DFT results

N12 gives delafossite CuO2Sm (11-20) (3.6 Å film) an electron affinity of 3.88 eV.